Formula & Symmetry & System & Method & Remark & Result \\
\hline
W at the coincidence interface of Mo(110) with two sheets of graphene & - & area per solute 1.12 nm², commensurate at 16:22 surface cells, twist angle of 6.2°, in-plane strains of -0.1% and -2.6% in the graphene & r2SCAN+rVV10 & not checked against measurements; an idealized interface, with no sites tried inside the graphene & free-surface segregation energy from a substitutional site in bulk Mo (negative if bound) (solute on the graphene fracture surface) 7.78 eV \\
monoclinic HfO$_{2}$($\bar{1}$11) hydroxylated to 2.3 bridged and 2.3 terminal OH groups/nm² & - & surface Hf atom (bonded to 6 O, and to O of the adsorbate; 1.7 Å below the adsorbate-free surface's top heavy atom) beside the adsorbed product of the step O-H* + O-Hf(OtBu)3* → (O)2Hf(OtBu)2* + tBuOH (earlier: Hf(OtBu)4 binds at O-H and loses OtBu as tBuOH), adsorption density 0.76 nm⁻² & HSE06 ΔSCF on r2SCAN+rVV10 geometries & its lab check passed, but had no case like this; its calibration, in a metal, may not carry over; the product may have lower forms; less sure for a transition metal in a compound & Hf 4f7/2 BE (vs. E$_{vac}$ of the adsorbate-free surface, one-point calibration to experiment) 21.62 eV \\
monoclinic P21/c ZrO$_{2}$ co-doped with Sr (3.12%) and W (3.12%) on the cation sublattice & - & no applied stress, one SQS realization with cell contents Zr$_{30}$SrWO$_{64}$ & HSE06 on r2SCAN+rVV10 geometries & not checked against measurements & energy referenced to the polar Pca21 structure -49.9 meV per formula unit \\
Si2Cl6 adsorbed on Si-terminated NiSi2(111) precovered with 5.2 CH2CHCH2 per nm² & - & 1.15 nm² cell & rev-vdW-DF2 & this method missed its lab check on clean surfaces; the surface itself rearranges; the layer has a lower arrangement that the search missed; the search may have missed a lower arrangement of the layer & chemisorption or physisorption energy (negative if bound) -0.62 eV; shift in adsorption energy vs. the clean surface (positive if weaker) -0.12 eV \\
SiFI₂(a) → SiI₂(a) + F(a) on CoSi₂(110)-Co/Si & - & - & harmonic transition-state theory on optB88-vdW//rev-vdW-DF2 & the same calculation in rev-vdW-DF2 missed its lab check on barriers & log10(k$_{f}$/s⁻¹) at 200 °C 4.1; log10(k$_{f}$/s⁻¹) at 300 °C 5.5; log10(k$_{f}$/s⁻¹) at 400 °C 6.6 \\
amorphous In-Ga oxide (In:Ga = 1:5) & - & O atom (bonded to 1 In and 2 Ga; 3.93 Å from the defect) at interstitial H (charge +1; as a hydroxyl; nearest metals Ga at 2.2 Å, Ga at 2.5 Å, In at 2.6 Å, Ga at 2.8 Å and Ga at 3.0 Å) & r²SCAN & not checked against measurements; a learned potential made the glass; without the cell's charged background, about 0.2 eV higher per unit of positive charge; with the core hole its sign may differ & initial-state chemical shift of the O 1s binding energy from its mean in the defect-free film 0.35 eV; initial-state O 1s core-level shift (CLS) from the same atom's binding energy in the pristine structure -0.03 eV \\
hydroxylated monoclinic ZrO2(-111), with 4.5 bridging OH per nm² & - & Si atom (bonded to C and 2 Cl, and to 2 O of the surface) of intact adsorbed Si(nPr)Cl3, coverage 0.75 per nm² & HSE06 ΔSCF on r2SCAN+rVV10 geometries & not checked against measurements; partly dissociated, with a bond stretched by over 18%; at best metastable, as a reacted form is lower; a bond of the surface opens & core-level Si 2p3/2 binding-energy shift (relative to Si bonded to C and 3 Cl in gaseous Si(nPr)Cl3) -1.80 eV \\
one P atom on free-standing monolayer 1H-WSe$_{2}$ with a double Se vacancy spanning both faces at minimum separation & - & - & transition-state theory on RPBE-D3(0) on r2SCAN+rVV10 geometries & not checked against measurements; bonds of the sheet break open; only between two bound sites, not for getting free; leaving the opening costs more; rough, by a factor of ten or more; no tunnelling & log10 of the jump frequency in s⁻¹ from the landing site over the through-membrane barrier at 25 °C -9.6; log10 of the jump frequency in s⁻¹ from the landing site over the through-membrane barrier at 400 °C 2.9 \\
transition state of the gas-phase ligand exchange Ti(CH3)2Cp2 + AlH3 → TiH(CH3)2Cp + AlH2Cp & - & step 1 of 2 along the singlet reaction coordinate & ωB97X-D3(BJ) & - & distance between the Al and C atoms that become bonded in the reaction 2.37 Å; Mayer bond order of the new Al–C bond made by the reaction 0.32 \\
Sc-doped wurtzite ZnO with Sc on 12.5% of cation sites and charge-compensating vacancies on 6.25% of cation sites & - & no applied stress, one SQS realization with cell contents Zn$_{39}$Sc$_{6}$O$_{48}$ & LDA & - & lattice parameter a 3.236 Å; unit-cell parameter c 5.058 Å \\
the reaction Si2H6* → SiH3SiH2* + H* on Ni/Si-terminated NiSi(111) precovered with 1.9 (Cp) per nm² & - & 1.54 nm² cell & r2SCAN+rVV10//rev-vdW-DF2 & the same calculation in rev-vdW-DF2 missed its lab check on clean surfaces' barriers; getting through the layer probably has a higher barrier; it binds differently on the clean surface; the clean surface's cell may differ in width; the clean surface's value is doubtful & change in transition-state energy from the clean surface, with both energies relative to the gas 0.22 eV \\
amorphous indium-gallium oxide (3:1 In:Ga) & - & O atom (neighbours In at 2.10 Å (which has 5 O), In at 2.14 Å (5 O), In at 2.18 Å (5 O); 2.86 Å from the defect) at an O vacancy (charge +2; the missing O was bonded to 4 In; nearest metals In at 2.2 Å, In at 2.4 Å, In at 2.7 Å, In at 2.7 Å and In at 3.3 Å) & r2SCAN with half a core hole & such values missed their lab check; a learned potential made the glass; includes a lasting rearrangement of the glass & change in oxygen K-edge X-ray absorption onset energy from that of the same atom without the defect -0.84 eV; change in oxygen K-edge X-ray absorption centroid energy from that of the same atom without the defect 0.06 eV \\
Al3Sc & Pm-3m & Ni on Al's site at the coherent twin boundary on (111), a mirror twin, relative to its site in the bulk & RPBE on rescaled r2SCAN geometries (VASP) & not checked against measurements & E$_{seg}$ (0.0 Å from the fault midplane, coordinated by 8 Al + 4 Sc) -0.141 eV; E$_{seg}$ (2.3 Å from the fault midplane, coordinated by 8 Al + 4 Sc) 0.048 eV \\
amorphous indium-gallium oxide (2:1 In:Ga) & - & O atom (bonded to 1 In and 2 Ga; 2.71 Å from the defect) at an O vacancy holding one H (charge -1; as H on metal; the missing O was bonded to 1 In and 2 Ga; nearest metals Ga at 1.7 Å, Ga at 1.9 Å, In at 1.9 Å, In at 3.2 Å and In at 3.3 Å) & r²SCAN & such values missed their lab check; a learned potential made the glass; it may ionize in a larger cell; metals trap two of the electrons, and in HSE06 such forms are almost never as stable as charge +1 & ¹⁷O QCC (C_Q) 5.55 MHz; EFG asymmetry parameter η 0.58 \\
wurtzite GaN & P6$_{3}$mc & In–F defect pair (In$_\text{Ga}$–F$_\text{i}$), charge -1, Cs symmetry, atom: the defect's F, with 3 Ga, 6 N and 1 In as neighbours & r²SCAN & further local modes may be missing & highest single-atom vibrational wavenumber with all other atoms frozen 481 cm-1; Einstein wavenumber along the intermediate principal axis (all other atoms fixed) 462 cm-1; ν̃_E (softest axis, all other atoms fixed) 402 cm-1 \\
AlH$_{2}$(CH$_{2}$CHCH$_{2}$)* → AlH$_{2}$* + CH$_{2}$CHCH$_{2}$* on Al-terminated Ni$_{2}$Al$_{3}$(10$\bar{1}$1) & - & - & r2SCAN+rVV10//rev-vdW-DF2 & the same calculation in rev-vdW-DF2 missed its lab check; the barrier may be too low, as DFT didn't follow the whole path & activation energy (E$_{a}$) relative to the adsorbed reactant state 0.52 eV; apparent activation barrier, referenced to the gas-phase reactant -2.39 eV \\